Within DFT-LDA, wurtzite Al0.67Sc0.33N with 8.33% Lu on the cation sublattice (no applied stress, one SQS realization with cell contents Al28Sc16Lu4N48, uniformly poled (one domain)) (remark: the same calculation in r2SCAN+rVV10 missed its lab check) is found to have a piezoelectric constant d33 of 47.2 pm/V, a piezoelectric constant d31 of -17.0 pm/V, a piezoelectric constant d15 of -2.4 pm/V and a piezoelectric constant d33,f of a clamped film (along c) of 18.19 pm/V.
Be,O-codoped wurtzite Al0.67Sc0.33N with 2.08% of the cation sites occupied by Be and 2.08% of the anion sites by O (no applied stress, one SQS realization with cell contents Al31Sc16BeN47O, uniformly poled (one domain)) was studied in DFT-LDA (remark: the same calculation in r2SCAN+rVV10 missed its lab check), where its piezoelectric constant d33 equals 33.7 pm/V, its piezoelectric constant d31 equals -11.7 pm/V, its piezoelectric constant d15 equals -2.3 pm/V and its piezoelectric constant d33,f of a clamped film (along c) equals 16.40 pm/V.
wurtzite GaN with Zn on 18.8% of the cation sites and compensating vacancies on 6.25% of the N sites (stress-free, one quasi-random Ga39Zn9N45 cell, single domain) was studied in GGA-PBEsol (remark: the same calculation in r2SCAN+rVV10 missed its lab check; the gap is narrow, which makes responses unsure), where its piezoelectric constant d33 equals 3.8 pm/V, its piezoelectric constant d31 equals -2.0 pm/V, its piezoelectric constant d15 equals -4.0 pm/V and its piezoelectric constant d33,f of a clamped film (along c) equals 2.68 pm/V.
Within r²SCAN+rVV10, wurtzite ZnO with 41.7% Be on the cation sublattice (no applied stress, one SQS realization with cell contents Zn28Be20O48, uniformly poled (one domain)) (remark: this method missed its lab check) is found to have a piezoelectric constant d33 of 5.6 pm/V, a piezoelectric constant d31 of -3.0 pm/V, a piezoelectric constant d15 of -6.0 pm/V and a piezoelectric constant d33,f of a clamped film (along c) of 3.06 pm/V.
Within r²SCAN+rVV10, wurtzite AlN alloyed with Mg and Ta at 16.7% and 8.33% of the cation sites, respectively (no applied stress, one SQS realization with cell contents Al36Mg8Ta4N48, uniformly poled (one domain)) (remark: this method missed its lab check) is found to have a piezoelectric constant d33 of 9.0 pm/V, a piezoelectric constant d31 of -3.4 pm/V, a piezoelectric constant d15 of -2.7 pm/V and a piezoelectric constant d33,f of a clamped film (along c) of 6.38 pm/V.
wurtzite Al0.67Sc0.33N with 4.17% B on the cation sublattice (no applied stress, one SQS realization with cell contents Al30Sc16B2N48, uniformly poled (one domain)) was studied in HSE (remark: the same calculation in r2SCAN+rVV10 missed its lab check), where its piezoelectric constant d33 equals 26.0 pm/V, its piezoelectric constant d31 equals -9.4 pm/V, its piezoelectric constant d15 equals -2.1 pm/V and its piezoelectric constant d33,f of a clamped film (along c) equals 13.89 pm/V.
wz-Al0.75Sc0.25N alloyed with As at an anion fraction of 8.33% (no applied stress, one SQS realization with cell contents Al36Sc12N44As4, uniformly poled (one domain)) was studied in DFT-LDA (remark: the same calculation in r2SCAN+rVV10 missed its lab check), where its piezoelectric constant d33 equals 16.8 pm/V, its piezoelectric constant d31 equals -5.7 pm/V, its piezoelectric constant d15 equals -2.7 pm/V and its piezoelectric constant d33,f of a clamped film (along c) equals 11.04 pm/V.
wurtzite-type ZnO containing Si at 2.08% of cation sites and charge-balancing cation vacancies at 2.08% of cation sites (no applied stress, one SQS realization with cell contents Zn46SiO48, uniformly poled (one domain)) was studied in DFT-LDA (remark: the same calculation in r2SCAN+rVV10 missed its lab check), where its piezoelectric constant d33 equals 11.9 pm/V, its piezoelectric constant d31 equals -6.1 pm/V, its piezoelectric constant d15 equals -14.2 pm/V and its piezoelectric constant d33,f of a clamped film (along c) equals 5.73 pm/V.
polar orthorhombic (Pca21) HfO2 with Y on 12.5% of the cation sites and compensating vacancies on 3.12% of the O sites, with the dopants filling adjacent cation planes in turn, normal to the polar phase's c axis (stress-free, Hf28Y4O62 cell, single domain, axis 1 the long one and 3 along the polarization as counted from fluorite) was studied in GGA-PBEsol (remark: not checked against measurements; a more distorted form of the stress-free polar phase is lower), where its piezoelectric constant d33 equals -1.8 pm/V, its piezoelectric constant d31 equals -1.7 pm/V, its piezoelectric constant d32 equals -1.4 pm/V, its piezoelectric constant d15 equals -0.6 pm/V, its piezoelectric constant d24 equals 7.6 pm/V and its piezoelectric constant d33,f of a clamped film (along c) equals -2.81 pm/V.
Within r²SCAN+rVV10, wurtzite AlN alloyed with Ca and Si at 16.7% and 16.7% of the cation sites, respectively (no applied stress, one SQS realization with cell contents Al32Ca8Si8N48, uniformly poled (one domain)) (remark: this method missed its lab check; functionals disagree widely) is found to have a piezoelectric constant d33 of 5.2 pm/V and a piezoelectric constant d33,f of a clamped film (along c) of 3.51 pm/V.
wurtzite GaN with Zn on 12.5% of the cation sites and Zr on 12.5% of the cation sites (stress-free, one quasi-random Ga36Zn6Zr6N48 cell, single domain) was studied in r²SCAN+rVV10 (remark: this method missed its lab check), where its piezoelectric constant d33 equals 8.9 pm/V, its piezoelectric constant d31 equals -3.6 pm/V, its piezoelectric constant d15 equals -3.6 pm/V and its piezoelectric constant d33,f of a clamped film (along c) equals 5.96 pm/V.
Within HSE, wurtzite GaN alloyed with Mg and Ge at 12.5% and 12.5% of the cation sites, respectively (no applied stress, one SQS realization with cell contents Ga36Mg6Ge6N48, uniformly poled (one domain)) (remark: the same calculation in r2SCAN+rVV10 missed its lab check) is found to have a piezoelectric constant d33 of 3.1 pm/V, a piezoelectric constant d31 of -1.5 pm/V, a piezoelectric constant d15 of -3.1 pm/V and a piezoelectric constant d33,f of a clamped film (along c) of 2.32 pm/V.
Within r²SCAN+rVV10, Y–Sc co-doped polar o-phase HfO2 (Pca2_1) with Y on 6.25% and Sc on 6.25% of cation sites, compensated by vacancies on 3.12% of O sites (zero stress, single Hf28Y2Sc2O62 SQS, single domain, axis 1 ∥ long axis, axis 3 ∥ P (fluorite reference)) (remark: not checked against measurements) is found to have a piezoelectric constant d33 of -1.7 pm/V, a piezoelectric constant d31 of -1.0 pm/V, a piezoelectric constant d32 of -2.2 pm/V, a piezoelectric constant d15 of -0.6 pm/V, a piezoelectric constant d24 of 7.2 pm/V and a piezoelectric constant d33,f of a clamped film (along c) of -2.73 pm/V.
Within DFT-LDA, wurtzite AlN with La on 16.7% of the cation sites (stress-free, one quasi-random Al40La8N48 cell, single domain) (remark: the same calculation in r2SCAN+rVV10 missed its lab check) is found to have a piezoelectric constant d33 of 7.2 pm/V, a piezoelectric constant d31 of -3.5 pm/V, a piezoelectric constant d15 of -8.4 pm/V and a piezoelectric constant d33,f of a clamped film (along c) of 4.60 pm/V.
wurtzite Ga0.75Sc0.25N with 16.7% Al on the cation sublattice (no applied stress, one SQS realization with cell contents Ga28Sc12Al8N48, uniformly poled (one domain)) was studied in DFT-LDA (remark: the same calculation in r2SCAN+rVV10 missed its lab check), where its piezoelectric constant d33 equals 10.9 pm/V, its piezoelectric constant d31 equals -4.3 pm/V, its piezoelectric constant d15 equals -3.6 pm/V and its piezoelectric constant d33,f of a clamped film (along c) equals 6.73 pm/V.
Within r²SCAN+rVV10, polar orthorhombic (Pca21) HfO2 with Sc on 6.25% of the cation sites and Ta on 6.25% of the cation sites (stress-free, one quasi-random Hf28Sc2Ta2O64 cell, single domain, axis 1 the long one and 3 along the polarization as counted from fluorite) (remark: not checked against measurements) is found to have a piezoelectric constant d33 of -2.0 pm/V, a piezoelectric constant d31 of -2.9 pm/V, a piezoelectric constant d32 of -1.8 pm/V, a piezoelectric constant d15 of -2.7 pm/V, a piezoelectric constant d24 of 6.6 pm/V and a piezoelectric constant d33,f of a clamped film (along c) of -3.42 pm/V.
polar orthorhombic (Pca21) Hf0.5Zr0.5O2 with La on 12.5% of the cation sites, Si on 6.25% of the cation sites and compensating vacancies on 3.12% of the O sites (stress-free, one quasi-random Hf13Zr13La4Si2O62 cell, single domain, axis 1 the long one and 3 along the polarization as counted from fluorite) was studied in r²SCAN (remark: not checked against measurements; the polar phase is strongly distorted; functionals disagree widely), where its piezoelectric constant d33 equals 3.7 pm/V and its piezoelectric constant d33,f of a clamped film (along c) equals 1.05 pm/V.
Within r²SCAN, Y–Sc co-doped polar o-phase ZrO2 (Pca2_1) with Y on 3.12% and Sc on 3.12% of cation sites, compensated by vacancies on 1.56% of O sites (zero stress, single Zr30YScO63 SQS, single domain, axis 1 ∥ long axis, axis 3 ∥ P (fluorite reference)) (remark: not checked against measurements) is found to have a piezoelectric constant d33 of -1.6 pm/V, a piezoelectric constant d31 of -3.1 pm/V, a piezoelectric constant d32 of -2.7 pm/V, a piezoelectric constant d15 of -3.3 pm/V, a piezoelectric constant d24 of 9.1 pm/V and a piezoelectric constant d33,f of a clamped film (along c) of -3.37 pm/V.
Within GGA-PBEsol, wurtzite Al0.75Sc0.25N with 4.17% B on the cation sublattice (no applied stress, one SQS realization with cell contents Al34Sc12B2N48, uniformly poled (one domain)) (remark: the same calculation in r2SCAN+rVV10 missed its lab check) is found to have a piezoelectric constant d33 of 18.4 pm/V, a piezoelectric constant d31 of -6.7 pm/V, a piezoelectric constant d15 of -2.4 pm/V and a piezoelectric constant d33,f of a clamped film (along c) of 10.58 pm/V.
w-Al0.67Sc0.33N with Mg at 18.8% of the metal sites and charge-balancing vacancies at 6.25% of the N sites (no applied stress, one SQS realization with cell contents Al23Sc16Mg9N45, uniformly poled (one domain)) was studied in r²SCAN+rVV10 (remark: this method missed its lab check), where its piezoelectric constant d33 equals 58.7 pm/V, its piezoelectric constant d31 equals -18.0 pm/V, its piezoelectric constant d15 equals -1.9 pm/V and its piezoelectric constant d33,f of a clamped film (along c) equals 25.70 pm/V.
wurtzite AlN alloyed with Zn and Zr at 4.17% and 4.17% of the cation sites, respectively (no applied stress, one SQS realization with cell contents Al44Zn2Zr2N48, uniformly poled (one domain)) was studied in r²SCAN+rVV10 (remark: this method missed its lab check), where its piezoelectric constant d33 equals 6.4 pm/V, its piezoelectric constant d31 equals -2.6 pm/V, its piezoelectric constant d15 equals -2.9 pm/V and its piezoelectric constant d33,f of a clamped film (along c) equals 4.70 pm/V.
wurtzite Al0.75Sc0.25N with 4.17% In on the cation sublattice (no applied stress, one SQS realization with cell contents Al34Sc12In2N48, uniformly poled (one domain)) was studied in r²SCAN+rVV10 (remark: this method missed its lab check), where its piezoelectric constant d33 equals 13.5 pm/V, its piezoelectric constant d31 equals -5.2 pm/V, its piezoelectric constant d15 equals -2.8 pm/V and its piezoelectric constant d33,f of a clamped film (along c) equals 8.33 pm/V.
Within r²SCAN, wurtzite AlN with 25% Y on the cation sublattice (no applied stress, one SQS realization with cell contents Al36Y12N48, uniformly poled (one domain)) (remark: the same calculation in r2SCAN+rVV10 missed its lab check) is found to have a piezoelectric constant d33 of 11.6 pm/V, a piezoelectric constant d31 of -5.0 pm/V, a piezoelectric constant d15 of -4.6 pm/V and a piezoelectric constant d33,f of a clamped film (along c) of 7.11 pm/V.
Within GGA-PBEsol, wurtzite-structure AlN with an overall cation-site La fraction of 16.7% and the dopants placed only in every other basal plane (σ = 0, Al40La8N48 supercell, monodomain) (remark: the same calculation in r2SCAN+rVV10 missed its lab check) is found to have a piezoelectric constant d33 of 6.3 pm/V, a piezoelectric constant d31 of -3.0 pm/V, a piezoelectric constant d15 of -9.7 pm/V and a piezoelectric constant d33,f of a clamped film (along c) of 4.24 pm/V.